First-principles data

| crystal | symmetry | case | theory | remark | result |
|---|---|---|---|---|---|
| Al | Fm-3m | Ag on Al's site at the 1/2⟨110⟩ edge dislocation, Burgers vector 1/2⟨110⟩, line along ⟨112⟩, glide plane (111), one defect per 9.8 Å of line | PBEsol | - | nearest-neighbor distance of Ag in the bulk 2.84 Å; Löwdin charge of Ag in the bulk 0.83 e |
| the reaction SiHF* → SiH* + F* on Rh(111) | - | - | rev-vdW-DF2 | this method missed its lab check | energy barrier for the surface reaction from the adsorbed initial state 1.13 eV |
| HCl adsorbed at aminated monoclinic HfO₂(001) (bridging NH₂: 3.8 nm⁻², bridging OH: 3.8 nm⁻²) | - | coverage 0.95 per nm², reacted: split into Cl (on Hf) and H (on O), 1 Cl-H bond opened | rev-vdW-DF2//r2SCAN+rVV10 | not checked against measurements; the surface is metastable, as it has a lower form; other products may be lower | reactive adsorption energy from the gas (negative if exothermic) -1.20 eV |
| product adduct in the gas-phase ligand-exchange reaction of AlH(CH₃)₂ with Al(C₂H₅)₃ to give Al(C₂H₅)(CH₃)₂ and AlH(C₂H₅)₂ | - | calculated as a singlet | ωB97X-D3(BJ) | - | Al–H distance (bond formed in the reaction) 1.73 Å; Mayer bond index of the Al-H bond that the reaction creates 0.47 |
| Lu₂MgGe₂ | P4/mbm, no. 127 | r2SCAN-relaxed structure | LAK + Boltzmann transport with a constant mean free path | the same calculation in r2SCAN missed its lab check | Hall carrier density at 295 K from the absolute value of the average Hall coefficient 1.76 ×10²² cm⁻³; Hall mobility per nm of mean free path at 295 K 1.11 cm2/V·s |
| bixbyite Y₂O₃ | - | interstitial C (Cᵢ) | HSE06 | a lower state may be missing; the host's gap may be too narrow; this method missed its lab check | (4+/2+) charge transition level above the VBM 2.50 eV; (4+/2+) charge transition level below the CBM 3.16 eV; (2+/+) charge transition level above the VBM 3.23 eV; (2+/+) charge transition level below the CBM 2.43 eV; (−/2−) charge transition level above the VBM 4.73 eV; (−/2−) charge transition level below the CBM 0.92 eV |
| homogeneous gas-phase silylation step MoOF₄ + Si₂H₆ → MoO(SiH₃)F₃ + SiH₃F | - | - | ωB97M-V on a saddle from the learned potential OrbMol-v2 | not checked against measurements; DFT didn't confirm this saddle | saddle-point electronic energy on the singlet PES relative to the reactant asymptote 133.9 kJ/mol |
| 3R-MoS₂ | R3m, no. 160 | Co incorporated on the Mo sublattice (Co_Mo), atoms exchanged with reservoirs of the pure elements | r2SCAN+rVV10 with HSE06 band edges | not checked against measurements | formation energy ΔE_f with the Fermi level at the center of the bandgap 4.16 eV; most stable charge state with the Fermi level at midgap -1 e |
| NbCl₅ adsorbate on the clean (0001) surface of ruthenium | - | undissociated, 0.99 molecules/nm² | r2SCAN+rVV10 | this method missed its lab check | E_ads (negative for stable adsorption) -4.63 eV |
| SiI₄ adsorbed on the fluorinated α-Al₂O₃(0001) surface with a bridging F density of 15.3 nm⁻² | - | undissociated, 0.73 molecules/nm² | r2SCAN+rVV10 | - | closest nonbonded contact between adsorbate I and surface F 3.56 Å; largest change in I–Si bond distance upon adsorption -0.001 Å |
| ligand-exchange equilibrium [NbOF₄(H₂O)]⁻ + HF ⇌ [NbF₅(OH)]⁻ + H₂O in water | - | - | LC-ωPBE-D3(BJ)/SMD//B3LYP-D4 with no outer waters | not checked against measurements, and ωB97M-V/SMD's mean absolute error on binding constants is 8.1 log units | log10 equilibrium constant (25 °C) 3.4 |
| HCHO on the mixed nickel/silicon-terminated NiSi (111) surface | - | - | detailed balance with unit sticking on RPBE//rev-vdW-DF2 | the same calculation in rev-vdW-DF2 missed its lab check on binding energies | log10 of the rate constant for desorption in s⁻¹ at 200 °C 1.2; log10 of the rate constant for desorption in s⁻¹ at 300 °C 3.9; log10 of the rate constant for desorption in s⁻¹ at 400 °C 5.9 |